## ordered Hg0.5Cd0.5S0.75Se0.25 (space group P3m1)
r2SCAN results
remark: without LO-TO splitting
highest-frequency Γ mode without LO–TO splitting: 285 1/cm

## beta-MgAgSb
WC results
electronic DOS in a window of about ±0.2 eV centered on the Fermi energy: 0.139 states/eV per atom